Computed values

[r²SCAN+rVV10] TiN(100) (clean surface), surface Ti atom (bonded to 5 N, and to O of the adsorbate; 0.1 Å below the adsorbate-free surface's top heavy atom) beside intact adsorbed COS, surface concentration Γ = 0.86 nm⁻²: length of the shortest titanium–nitrogen bond = 1.98 angstrom, maximum Ti–N bond length = 2.28 angstrom, length of the Ti-O bond to the adsorbed species = 2.10 angstrom